Mg₂CdHg₅S₈ [I4̄2m, tetragonal] | DFT (PBEsol) | energy of formation: -0.57 eV per atom
Sc4SbTeS2 [P2/m] | hybrid DFT (HSE06) | energy of formation: -1.60 eV per atom
MgCd₄Te₅ [R3m, rhombohedral] | r2SCAN+SOC (remark: doubtful: it includes the strain energy of another functional's geometry) | energy of formation: -0.66 eV per atom
Hf₂S₂TeSe, two-dimensional crystal | rev-vdW-DF2 (remark: doubtful: it includes the strain energy of another functional's geometry) | energy of formation: -1.32 eV per atom